{"compound": "near-interface V_N–O defect in the Al2O3/Al0.25Ga0.75N(0001) stack", "system": "interface 1 (Al2O3 on Ga-polar Al0.25Ga0.75N(0001)), 1.5 Å into the Al0.25Ga0.75N", "method": "HISS", "remark": "one site in one model; the defect moves or rebonds away from this site; a lower state of another sort isn't counted; not checked against measurements", "oxygen binding energy referenced to the free atom (Fermi energy at the Al0.25Ga0.75N valence-band maximum, positive if favourable) [eV]": 3.28}